Calculated properties

1. TiAlN₂ (#141), interstitial I atom, host N forced off its site and replaced there by I, exposed to 1 bar HI + 1 bar H₂, compound formation suppressed: PBEsol on rescaled r2SCAN geometries (remark: not checked against measurements; the small cell strains the interstitial, raising its energy) log₁₀ ceq (dissolved I atoms per host atom, T = 100 °C) -189.6, log₁₀ ceq (dissolved I atoms per host atom, T = 400 °C) -107.6, log₁₀ ceq (dissolved I atoms per host atom, T = 800 °C) -69.4
2. IrSi (#62), interstitial I atom, host Si forced off its site and replaced there by I, exposed to 1 bar HI + 1 bar H₂, compound formation suppressed: r²SCAN (remark: not checked against measurements; the lowest interstitial has a host atom off its site, which may take a high barrier to reach; the small cell strains the interstitial, raising its energy) log₁₀ ceq (dissolved I atoms per host atom, T = 100 °C) -86.1, log₁₀ ceq (dissolved I atoms per host atom, T = 400 °C) -50.1, log₁₀ ceq (dissolved I atoms per host atom, T = 800 °C) -33.3
3. Ni₃Si (#221), interstitial I atom, host Si forced off its site and replaced there by I, exposed to 1 bar HI + 1 bar H₂, compound formation suppressed: PBEsol on rescaled r2SCAN geometries (remark: not checked against measurements; the lowest interstitial has a host atom off its site, which may take a high barrier to reach; the whole cell distorts with the interstitial, so it may depend much on the cell's size; the small cell strains the interstitial, raising its energy) log₁₀ ceq (dissolved I atoms per host atom, T = 100 °C) -104.7, log₁₀ ceq (dissolved I atoms per host atom, T = 400 °C) -59.9, log₁₀ ceq (dissolved I atoms per host atom, T = 800 °C) -39.0